[transition-state theory on ωB97M-V//r2SCAN+rVV10] a-SiO₂ with an OH site density of 4.1 sites/nm², reaction O-H* + MoO2Cl2 → O-MoO2Cl* + HCl at a full inhibitor layer of (dimethylamino)trimethylsilane (bound by SiMe3(NMe2) + H* → SiC3H9* + C2H7N; 2.8 per nm²), less one molecule per cell,, 1.45 nm² periodic slab, gas held at 10 Pa (remark: not checked against measurements; one patch of a glass that a learned potential made; the slab has a lower form; with estimated vibrations): log10(net TOF / s⁻¹) at 250 °C, without competing reactions = -3.3, log10(net TOF / s⁻¹) at 400 °C, without competing reactions = -2.6, log10(net TOF / s⁻¹) at 550 °C, without competing reactions = -2.1